r2SCAN meta-GGA predicts that orthorhombic PtRhFeNb (Pmmm) has a reflectance (450 nm) of 63 %, a reflectance (550 nm) of 65 %, a reflectance (633 nm) of 65 % and a reflectance (650 nm) of 64 %.
r2SCAN meta-GGA predicts that tetragonal Bi2Sc4N (I4/mmm) has a reflectance (450 nm) of 35 %, a reflectance (550 nm) of 30 %, a reflectance (633 nm) of 31 % and a reflectance (650 nm) of 31 %.
r2SCAN meta-GGA predicts that triclinic In4Au2Pt (P-1) has a reflectance (450 nm) of 67 %, a reflectance (550 nm) of 70 %, a reflectance (633 nm) of 69 % and a reflectance (650 nm) of 69 %.
r2SCAN meta-GGA predicts that tetragonal CaSrSbF2 (I4mm) has a reflectance (450 nm) of 7 %, a reflectance (550 nm) of 62 %, a reflectance (633 nm) of 66 % and a reflectance (650 nm) of 66 %.
r2SCAN meta-GGA gives orthorhombic PtZr4N2 (Cmcm) a reflectance (450 nm) of 43 %, a reflectance (550 nm) of 51 %, a reflectance (633 nm) of 53 % and a reflectance (650 nm) of 54 %.
r2SCAN meta-GGA predicts that monoclinic Ti6As2O (C2/m) has a reflectance (450 nm) of 50 %, a reflectance (550 nm) of 56 %, a reflectance (633 nm) of 57 % and a reflectance (650 nm) of 57 %.
r2SCAN meta-GGA predicts that Hf2FeIr (P4/mmm) has a reflectance (450 nm) of 46 %, a reflectance (550 nm) of 46 %, a reflectance (633 nm) of 48 % and a reflectance (650 nm) of 48 %.
r2SCAN meta-GGA predicts that Sr3In3Sn2 (Cmcm) has a reflectance (450 nm) of 58 %, a reflectance (550 nm) of 58 %, a reflectance (633 nm) of 55 % and a reflectance (650 nm) of 54 %.
r2SCAN meta-GGA predicts that orthorhombic Ga2PtSrGe (Imm2) has a reflectance (450 nm) of 55 %, a reflectance (550 nm) of 54 %, a reflectance (633 nm) of 52 % and a reflectance (650 nm) of 51 %.
r2SCAN meta-GGA gives orthorhombic Ru3NbY2 (Cmmm) a reflectance (450 nm) of 50 %, a reflectance (550 nm) of 52 %, a reflectance (633 nm) of 53 % and a reflectance (650 nm) of 54 %.
r2SCAN meta-GGA gives monoclinic AuPtCa4 (C2/c) a reflectance (450 nm) of 59 %, a reflectance (550 nm) of 67 %, a reflectance (633 nm) of 68 % and a reflectance (650 nm) of 68 %.
r2SCAN meta-GGA predicts that monoclinic SnAu11Ca (C2/m) has a reflectance (450 nm) of 52 %, a reflectance (550 nm) of 68 %, a reflectance (633 nm) of 74 % and a reflectance (650 nm) of 75 %.
r2SCAN meta-GGA gives orthorhombic Al3Ir2Ti (Pmc21) a reflectance (450 nm) of 48 %, a reflectance (550 nm) of 47 %, a reflectance (633 nm) of 49 % and a reflectance (650 nm) of 49 %.
r2SCAN meta-GGA predicts that tetragonal SnPdAu2 (I-4m2) has a reflectance (450 nm) of 52 %, a reflectance (550 nm) of 59 %, a reflectance (633 nm) of 63 % and a reflectance (650 nm) of 64 %.
r²SCAN+rVV10 predicts that monoclinic TaCo2Te6 (C2/m) has a reflectance (450 nm) of 43 %, a reflectance (550 nm) of 45 %, a reflectance (633 nm) of 48 % and a reflectance (650 nm) of 49 %.
r2SCAN meta-GGA predicts that Zr5Sn3Te (P63/mcm) has a reflectance (450 nm) of 46 %, a reflectance (550 nm) of 42 %, a reflectance (633 nm) of 51 % and a reflectance (650 nm) of 52 %.
r2SCAN meta-GGA gives rhombohedral SnPd3Sc4 (R-3m) a reflectance (450 nm) of 35 %, a reflectance (550 nm) of 38 %, a reflectance (633 nm) of 46 % and a reflectance (650 nm) of 47 %.
r2SCAN meta-GGA predicts that orthorhombic SnGdGe (Cmcm) has a reflectance (450 nm) of 47 %, a reflectance (550 nm) of 49 %, a reflectance (633 nm) of 54 % and a reflectance (650 nm) of 54 %.
r2SCAN meta-GGA gives monoclinic Ir2La5Ge5 (C2/m) a reflectance (450 nm) of 45 %, a reflectance (550 nm) of 43 %, a reflectance (633 nm) of 45 % and a reflectance (650 nm) of 46 %.
r2SCAN meta-GGA predicts that monoclinic Pd8SiAs2 (C2/m) has a reflectance (450 nm) of 49 %, a reflectance (550 nm) of 55 %, a reflectance (633 nm) of 58 % and a reflectance (650 nm) of 58 %.
r2SCAN meta-GGA gives Li6CrH8 (Fm-3m) a reflectance (450 nm) of 10 %, a reflectance (550 nm) of 10 %, a reflectance (633 nm) of 7 % and a reflectance (650 nm) of 7 %.
r2SCAN meta-GGA predicts that tetragonal AlZn3Au12 (P4/mmm) has a reflectance (450 nm) of 52 %, a reflectance (550 nm) of 54 %, a reflectance (633 nm) of 68 % and a reflectance (650 nm) of 73 %.
r2SCAN meta-GGA gives orthorhombic In4Rh2YCa (Amm2) a reflectance (450 nm) of 49 %, a reflectance (550 nm) of 47 %, a reflectance (633 nm) of 52 % and a reflectance (650 nm) of 53 %.
r2SCAN meta-GGA gives orthorhombic ScLa2BaO5 (Immm) a reflectance (450 nm) of 11 %, a reflectance (550 nm) of 11 %, a reflectance (633 nm) of 17 % and a reflectance (650 nm) of 18 %.